DFT results

| Compound | Case | Theory | Remark | Shift on doping of the fourth-lowest level into which the conduction band edge splits (majority spin) [eV] | Spectral weight of the fourth-lowest level into which the conduction band edge splits (majority spin) [%] |
|---|---|---|---|---|---|
| P3̅m1 HfS2 with Ta at 6.2×10²⁰ cm⁻³ on 4.17% of Hf sites | bulk layered crystal, periodic neutral dopants, undoped r2SCAN+rVV10 lattice, site symmetry -3m, no SOC | TASK on r²SCAN+rVV10 geometries | not checked against measurements; another form is close in energy, and other methods may prefer it | 0.513 | 9 |
| MoSe2 (2H polytype, P63/mmc) containing 6.7×10²⁰ Fe atoms per cm³ on 4.17% of its Mo lattice sites | bulk van der Waals crystal, ordered neutral dopants, lattice fixed at undoped-host r2SCAN+rVV10 values, mm2 (C2v) site, without spin-orbit coupling | r²SCAN on r²SCAN+rVV10 geometries | not checked against measurements; another form is close in energy, and other methods may prefer it | 0.199 | 13 |
| heavily C-doped GaAlAs2 (P-4m2) with 3.12% substitution on the Ga sublattice (3.4×10²⁰ cm⁻³) | ordered alloy, periodically repeated neutral dopants, lattice constants fixed at the undoped r2SCAN values, no SOC | TASK on r²SCAN geometries | not checked against measurements; the conduction band edge is ill-defined | 0.380 | 10 |